Simulation summary

Calculations on TaW2ZrSe6S2 (space group Pm, No. 6) with MACE-MPA-0 (machine-learned potential) (remark: doubtful: it includes the strain energy of another functional's geometry) yield an enthalpy of mixing ΔH_mix from the Pmm2 end members TaW2ZrS8 and TaW2ZrSe8 of 8.016 meV per atom.